Computed values

Q: What does PBEsol on HSE06 geometries give for Ir_Zr in monoclinic ZrO₂ [P2₁/c, #14] (charge +2, spin 3/2, about C1 symmetry, nucleus: Zr with 7 O at 2.04 to 2.25 Å, 3.23 Å from the atom with the most spin)?
A: The spin density integrated over the atom's Voronoi cell is 0.004 electrons.

Task: estimate the r2SCAN on HSE06 geometries result for Mg on Al's site next to a vacancy of N in wurtzite AlN [P63mc] (charge -1, spin 1/2, about Cs symmetry, nucleus: Al with 3 N at 1.90 Å, with the most spin).
Answer: spin density integrated over the atom's Voronoi cell 0.285 electrons

Task: estimate the DD-PBE0 on HSE06 geometries result for C_O–Ta_Hf in ferroelectric orthorhombic HfO₂ (charge 0, spin 1/2, on the O site with 3 Hf at a mean 2.10 Å, about C1 symmetry, nucleus: Hf with 6 O at 2.04 to 2.27 Å and 1 C at 2.24 Å, 2.24 Å from the atom with the most spin) (remark: this charge is never the stable one; the electron may be partly the host's own).
Answer: spin density integrated over the atom's Voronoi cell 0.005 electrons

Q: What does r2SCAN on HSE06 geometries give for C on Ge's site next to S on Ge's site in diamond-cubic Ge [Fd-3m] (at the measured lattice, charge +1, spin 1/2, about C3v symmetry, nucleus: Ge with 4 Ge at 2.44 to 2.45 Å, 6.37 Å from the atom with the most spin, mean of 3 alike)?
A: The spin density integrated over the atom's Voronoi cell is 0.006 electrons.

Task: estimate the DD-PBE0 on HSE06 geometries result for Ga_Si–Cuᵢ in alpha-quartz SiO₂ [P3₂21, #154] (charge +1, spin 1/2, about C1 symmetry, nucleus: Cu with 4 O at 1.85 to 2.37 Å, part of the defect and with the most spin).
Answer: spin density integrated over the atom's Voronoi cell 0.841 electrons

Task: estimate the PBEsol on HSE06 geometries result for Al on Y's site next to a vacancy of O in cubic Y2O3 [Ia-3] (charge +1, spin 1/2, on the Y site with 6 O at a mean 2.28 Å, about C1 symmetry, nucleus: Y with 5 O at 2.20 to 2.34 Å, 4.1 Å from the atom with the most spin).
Answer: spin density integrated over the atom's Voronoi cell 0.208 electrons

Task: estimate the PBEsol on HSE06 geometries result for Si_Hf–Sr_Hf in ordered Hf₀.₅Zr₀.₅O₂ [Pc, #7] (polar orthorhombic phase, Hf and Zr in alternate (001) planes, charge -1, spin 1/2, about C1 symmetry, nucleus: Si with 4 O at 1.66 to 1.68 Å, part of the defect, 3.02 Å from the atom with the most spin) (remark: this charge is never the stable one).
Answer: spin density integrated over the atom's Voronoi cell 0.000 electrons

Task: estimate the DD-PBE0 on HSE06 geometries result for Si on C's site next to interstitial O in 4H-SiC [P63mc] (4H polytype, charge +1, spin 1/2, on the quasi-cubic site of C, about C1 symmetry, nucleus: Si with 3 C at 1.85 to 1.90 Å, 1 O at 1.96 Å and 1 Si at 2.28 Å, 2.28 Å from the atom with the most spin) (remark: this charge is never the stable one).
Answer: spin density integrated over the atom's Voronoi cell 0.172 electrons